DFT results

When 2 Co atoms clustered on an α-cristobalite SiO$_{2}$(101) surface having 4.9 single surface hydroxyls (one OH per Si) per nm² (lowest flat-lying form) is calculated with r2SCAN+rVV10 (remark: may include a change of the surface itself), the shortest Co-Co distance in the cluster is 2.17 Å, the shortest interatomic distance to O in the surface is 2.03 Å, the sum of the Bader charges of the cluster atoms is 0.16 e, the net Hirshfeld spin moment of the cluster is 4.0 μB and the cluster adhesion energy referenced to the unrelaxed gas-phase cluster in its supported shape (positive means bound) is 1.29 eV.